TiW2Ru (Immm, orthorhombic) was studied in DFT (PBEsol), where its average volume per atom equals 15 Å³ per atom.
Within DFT (PBEsol), KRbMg3GeP4 (P2) is found to have a lowest optical-branch frequency at the BZ center (negative for an imaginary mode) of 54.61 cm^-1.
TiNbO4 (I-4m2) was studied in vdW-DF2, where its theoretical electronic band gap equals 0.0 eV.
Mg3ZrPd4 (P4/mmm, tetragonal) was studied in PET-OMat-S (machine-learned potential), where its lowest optical-branch frequency at the BZ center (negative for an imaginary mode) equals 62.51 cm^-1.